Simulation summary

DFT-r2SCAN gives hexagonal BeSi2C3 (space group #194) a ΔHf of 0.1 eV per atom.

r2SCAN+U predicts that monoclinic barium cobalt molybdenum oxide (Ba12CoMo11O48) (space group #5) has a ΔHf of -2.6 eV per atom.